formula	space group	functional	elastic constant C11 [GPa]	elastic constant C12 [GPa]	elastic constant C13 [GPa]	elastic constant C33 [GPa]	elastic constant C44 [GPa]	elastic constant C14 [GPa]
Zr6SnC	R-3	r²SCAN	174	65.5	75.8	194	50.2	5.7